First-principles data

r2SCAN+rVV10 gives nickel-site molybdenum in ilmenite NiTiO3 (1/8 substitution) (remark: not the ground state) a total magnetization of the cell of 16 μ_B.
MS1 predicts that a neutral N vacancy (site 4 of 8) in ScGaAl6N8 (Pm) (32-atom cell) (remark: doubtful) has a total magnetization of the cell of 0.125 μ_B and a maximum spin magnetic moment on a single atom of 0.021 μ_B.
r2SCAN predicts that a neutral missing cadmium atom in magnesium cadmium zinc oxide Mg2CdZnO4 (P4/mmm) (32-site supercell) (remark: doubtful: the moment doesn't fit the electron count, so bands are partly filled on this k-mesh) has a total magnetization of the cell of 1.532 μ_B and a maximum spin magnetic moment on a single atom of 0.298 μ_B.
r2SCAN+rVV10 gives oxygen-site carbon (3-fold site) in orthorhombic CaZrO3 (1/24 substitution) a total magnetization of the cell of 2 μ_B and a maximum spin magnetic moment on a single atom of 1.175 μ_B.
r2SCAN+rVV10 predicts that a neutral missing gallium atom (site 2 of 2) in chromium gallium aluminum oxide CrGa2AlO6 (R3) (40-site supercell) has a total magnetization of the cell of 9 μ_B and a maximum spin magnetic moment on a single atom of 2.168 μ_B.
r2SCAN+D3(BJ) predicts that yttrium-site titanium (site 2 of 2) in calcium yttrium zirconium oxide CaY2ZrO6 (R3) (1/8 substitution) has a total magnetization of the cell of 1 μ_B and a maximum spin magnetic moment on a single atom of 0.676 μ_B.
r2SCAN+D3(BJ)-ATM predicts that oxygen-site nitrogen in barium lanthanum tantalum oxide Ba2LaTaO6 (R-3) (1/18 substitution) has a total magnetization of the cell of 1 μ_B and a maximum spin magnetic moment on a single atom of 0.688 μ_B.
r2SCAN gives Cu substituting for Mg (site 1 of 3) in Mg3Sc2SiO8 (Cm) (1 in 6) a total magnetization of the cell of 1 μ_B and a maximum spin magnetic moment on a single atom of 0.684 μ_B.
TASK gives a neutral Th interstitial in Rb2CaThSe4 (P2/m) (32-atom cell) a total magnetization of the cell of 2 μ_B and a maximum spin magnetic moment on a single atom of 0.356 μ_B.
r2SCAN gives Ag substituting for Si in β-Y2Si2O7 (C2/m) (1 in 6) a total magnetization of the cell of 1 μ_B and a maximum spin magnetic moment on a single atom of 0.324 μ_B.
SCAN+rVV10 gives zirconium-site lutetium in m-ZrO2 (doped with 25% lutetium) a total magnetization of the cell of 1 μ_B and a maximum spin magnetic moment on a single atom of 0.278 μ_B.
r2SCAN gives Ag substituting for Pb (8-fold site) in PbZrO3 (Pbam) (1 in 8) a total magnetization of the cell of 1 μ_B and a maximum spin magnetic moment on a single atom of 0.168 μ_B.
TASK predicts that arsenic-site tin in H2InAsO5 (P-1) (1/4 substitution) has a total magnetization of the cell of 1 μ_B and a maximum spin magnetic moment on a single atom of 0.666 μ_B.
r2SCAN gives a neutral missing gallium atom (site 1 of 3) in indium gallium aluminum nitride InGa3AlN5 (R3m) (40-site supercell) a total magnetization of the cell of 3 μ_B and a maximum spin magnetic moment on a single atom of 0.655 μ_B.
BLYP+D3(BJ) gives gallium-site tellurium in zinc-blende GaN (F-43m) (1/16 substitution) (remark: doubtful) a total magnetization of the cell of 0.405 μ_B and a maximum spin magnetic moment on a single atom of 0.057 μ_B.
PBEsol predicts that a neutral missing aluminum atom (site 3 of 3) in Ga2Al3As4Sb (Imm2) (30-site supercell) (remark: doubtful) has a total magnetization of the cell of 0.211 μ_B and a maximum spin magnetic moment on a single atom of 0.031 μ_B.